DFT results

KSrSb in P63/mmc by r2SCAN+rVV10 -> volume 34.6 Å³ per atom
magnesium chloride in I-42d by r2SCAN+U, scaled to measurement -> energy of Mn²⁺'s emission from r2SCAN+U 2.40 eV
KB4O6Br in P3 by r²SCAN -> net magnetic moment 0.00 μB per atom
GaLiP2S6 in P312 by optB86b-vdW -> volume 20.0 Å³ per atom
AlNi5 in P2/m, (0 0 1) surface plane by RPBE -> adsorption energy of C by RPBE 3.23 eV, adsorption energy of O by RPBE -0.45 eV, adsorption energy of C less that of O by RPBE 3.68 eV
CuY2TlSe4 in R3m by r²SCAN -> formation energy -1.51 eV per atom
rubidium zirconate in C2/m by r²SCAN -> volume 17.0 Å³ per atom
YRh2Sb in Fm-3m, (110) surface by r²SCAN -> surface energy 0.80 J/m²